First-principles data

- Co5Fe2Si(100) slab in Pbam, no. 55, 9.6 Å thick layer: GGA-PBEsol E_surf 2.84 J/m²
- In4NP3 in Amm2, no. 38, neutral In-site vacancy (next to 4 P), pure-element reservoirs, 32-atom supercell: vdW-DF-cx (remark: doubtful: it includes the strain energy of another functional's geometry) defect formation enthalpy ΔHf 1.27 eV